Calculated properties

Formula; Space group; System; Method; Remark; Result
amorphous In-Ga mixed oxide with a molar In-to-Ga ratio of 3:1; -; "O atom (bonded to 3 In; 2.75 Å from the defect) at an O vacancy (charge 0; the missing O was bonded to 3 In; nearest metals In at 1.6 Å, In at 2.2 Å, In at 2.6 Å, In at 2.8 Å and Ga at 3.0 Å)"; LAK on r2SCAN geometries; "such values missed their lab check; a learned potential made the glass"; ¹⁷O quadrupolar coupling constant C_Q 4.91 MHz
fluorinated (110) face of rutile-phase SnO2 carrying 9.3 fluorine atoms per square nanometer; -; reaction Sn(OCH3)2* + F* + CH3OH(g) → Sn(OCH3)3* + HF(g) at a top Sn atom (originally bonded to 5 O and 1 F), lateral cell area of 1.29 nm²; rev-vdW-DF2//r2SCAN+rVV10; "not checked against measurements; a state may be metastable; sensitive to the slab's thickness; the last uptake includes an O atom's return to its site"; reaction energy of ligand uptake 0.79 eV
the aqueous cleavage of the Si-O bond of Si(OH)2-O in the ring Si(OH)2O(SiH2O)3 (a cluster model of SiO2) by HF with H3PO4; -; 3 further explicit waters, etchant at 1 mol/L, its parts already together, associative path; ωB97M-V/SMD//B3LYP-D4; this method missed its lab check; "Gibbs free energy of association of the separated reactants into the reactant complex at 25 °C 24.0 kJ mol⁻¹; Gibbs free energy difference ΔG at 25 °C of transition state 1 (Si-F formation accompanied by H transfer) with respect to the sum of the isolated reactants 56.3 kJ mol⁻¹; G_rel of the intermediate (adduct, 25 °C, separated reactants as reference) 45.2 kJ mol⁻¹; relative free energy of the product complex (PC) at 25 °C, with the sum of the isolated reactants set to zero 14.8 kJ mol⁻¹"
(Li, Ti)-codoped w-AlN with Li on 2.08% and Ti on 4.17% of cation sites; -; fully relaxed, one Al45Ti2LiN48 SQS, lowest unconstrained polarization switching pathway found for 48 f.u.; LDA; not checked against measurements; activation barrier for ferroelectric switching 84.4 meV per formula unit
gaseous ScPhCl2; -; name: dichloro(phenyl)scandium; binary-encounter-Bethe (BEB) theory on G0W0 levels//ωB97X-D3(BJ); not checked against measurements; "10 eV total electron ionisation (EI) cross-section 0.0729 Å²; 12 eV total electron ionisation (EI) cross-section 1.08 Å²; 15 eV total electron ionisation (EI) cross-section 4.36 Å²; 20 eV total electron ionisation (EI) cross-section 9.89 Å²; 30 eV total electron ionisation (EI) cross-section 17.4 Å²; 50 eV total electron ionisation (EI) cross-section 23.2 Å²"
Ti2AlN; P63/mmc; Ta migration by the vacancy mechanism, on Al's site, paired with a vacancy of Al; optB86b-vdW on r2SCAN geometries; the same calculation in r2SCAN missed its lab check; Ea for diffusion at constant cv 0.86 eV
pristine (101) facet of anatase TiO2; -; "surface Ti atom (bonded to 5 O, and to O of the adsorbate; 0.8 Å below the adsorbate-free surface's top heavy atom) beside adsorbed atomic O, adsorbed at an areal density of 0.86/nm²"; PBEsol ΔSCF on r2SCAN+rVV10 geometries; less sure for a transition metal in a compound; Ti 2p3/2 binding energy shift relative to the substrate peak -0.14 eV
short-circuited metal-insulator-metal stack of hexagonal wurtzite GaN(0001) with NiO2-terminated LaNiO3(001) on both sides; -; thickness 8 cation planes, cubic perovskite LaNiO3 lattice-matched to the film, single-domain; r2SCAN+rVV10; "not checked against measurements; an electrode reconstructed; an interface reacted; sensitive to spin"; out-of-plane internal field E_int in the film (positive if parallel to the polarization) -0.4 MV/cm
rhombohedral lanthanum aluminate; R-3c; nickel replacing aluminum (Ni_Al), total magnetization (μB): 0 for q = +1, 1 for q = 0; HISS; such barriers missed their lab check, and real ones can be far lower; "Marcus electron-capture barrier, q = +1 2.32 eV; hole capture barrier Eb (classical, CCD, initial charge state q = 0) 0.01 eV; Marcus barrier for hole capture in charge state 0 0.01 eV"
low-cristobalite SiO2(101) (single-silanol coverage: 4.9 nm⁻²); -; band of the O-H stretch of weakly hydrogen-bonded OH bonded to Si (one mode per cell) at the reacting site before the step O-HfCl3* + H2 → O-HfHCl2* + HCl (earlier: HfCl4 binds at O-H and loses Cl as HCl), lateral cell size 1.6 nm²; r2SCAN+rVV10; not checked against measurements; infrared intensity I⊥ (per cell, field perpendicular to the surface plane) 77 km/mol
a-Si3N4 surface (4.3 NH2 nm⁻², 4.3 NH nm⁻²); -; band of the Si-N stretch of NH2 bonded to Si (2 modes per cell) at the reacting site after the step N-H* + Hf(NMe2)4 → N-Hf(NMe2)3* + HNMe2, lateral cell size 1.2 nm²; r2SCAN+rVV10; "one small patch, and a learned potential made the glass; the product may have lower forms"; "average interatomic distance in the bonds that stretch 1.723 Å; Cartesian force constant of the bonded pair projected onto the bond axis 20.7 eV/Å²; weight of the assigned motion in the band 77 %"
rhombohedral YOF; R-3m; Rh on Y's site; r²SCAN; -; "Q_Bader(Rh), q = -3 0.07 e; Q_Bader(Rh), q = -4 -0.44 e"
Al(CH3)Cp adsorbed on Al/Cu-terminated η2-CuAl(001) (axes b < c < a); -; -; optB88-vdW//rev-vdW-DF2; the same calculation in rev-vdW-DF2 missed its lab check; reaction energy of formation from solid aluminum, gaseous CH4 and gaseous H2 5.12 eV
bare Cu(111); -; "surface Cu atom (bonded to 9 Cu, and to In of the adsorbate; level with the adsorbate-free surface's top heavy atom; one of 3 alike) beside intact adsorbed (3-dimethylaminopropyl)dimethylindium, coverage 1.14 per nm²"; r2SCAN on r2SCAN+rVV10 geometries; "partly dissociated, with a bond stretched by over 18%; at best metastable, as a reacted form is lower"; "net Bader charge of the copper atom in the ground state -0.05 e; Bader charge of Cu with the core hole (hole charge included) 0.45 e; spread of initial-state Cu 2p3/2 binding-energy shifts over like sites (maximum minus minimum) 0.12 eV"
otherwise unpassivated Si(001)-(2×1); -; "reaction Ga(CH3)2* → GaCH3* + CH3* (decomposition of an adsorbed fragment; the group's CH3 moves to a surface Si atom that is three or more bonds from its site, and its Ga atom bonds to a surface Si atom that is two bonds from its site) at the two atoms of one dimer (Si-Ga(CH3)2 and Si-CH3), 2.36 nm² slab cell"; transition-state theory on RPBE//r2SCAN+rVV10; "r2SCAN+rVV10 missed its lab check on barriers; a state with two lone dangling bonds may have a lower, spin-polarized form; the reference surface relaxed to a lower form"; "log₁₀ of the first-order rate constant for barrier crossing at 400 °C, in s⁻¹ 9.9; log₁₀ of the first-order rate constant for barrier crossing at 600 °C, in s⁻¹ 10.4; log₁₀ of the first-order rate constant for barrier crossing at 800 °C, in s⁻¹ 10.7; log₁₀ of the first-order rate constant for barrier crossing at 1000 °C, in s⁻¹ 11.0"
monoclinic hafnium oxide; -; indium–silicon complex (In_Hf–Si_Hf), charge -1, atom: In with 7 O at 2.08 to 2.39 Å, part of the defect; HSE06 ΔSCF on r2SCAN geometries; such values missed their lab check, which had only other elements; In 3d core-level shift with respect to In_Hf in the -1 charge state 0.40 eV